DFT results

[DFT-r2SCAN] intermetallic RhPd2Pt6 (C2/m): magnetic moment = 0.49 μB per atom